Calculated properties

* ZB GaAs, iridium at an interstitial site (Irᵢ), charge +2, spin 1/2, about Cs symmetry, nucleus: As with 1 Ir at 2.42 Å and 3 Ga at 2.47 to 2.51 Å, 2.42 Å from the atom with the most spin, mean of 2 alike: PBEsol on HSE06 geometries (remark: rough, as it's sensitive to the k-mesh; the isotropic part lacks core polarization; in a test radical the isotropic part was over 25% off the all-electron value) isotropic ⁷⁵As hyperfine coupling a 7.71 MHz, axial ⁷⁵As hyperfine coupling b (A∥ = a + 2b) 13.4 MHz